Simulation summary

At the hybrid DFT (HSE06) level, near-interfacial oxygen vacancy in the Al2O3/GaN(0001) system (depth 3.1 Å in a-Al2O3 from interface 1 with the Ga face (0001) of GaN, site with 3 Al neighbours) (remark: one site in one model; not converged with the cell's size; a lower structure may be missing; this method missed its lab check) shows a defect effective U parameter centered on charge state +1 of -0.41 eV.
According to HSE06 (relaxed in HSE06), oxygen vacancy (V_O) in amorphous gallium zinc oxide with Ga:Zn = 2:1 (168-atom model no. 4) (remark: a learned potential made the glass; not checked against measurements; the RPA puts such levels lower in energy) has a thermodynamic (+2/0) level measured downwards from the conduction band minimum, with the site optimized separately for each charge state of 0.39 eV.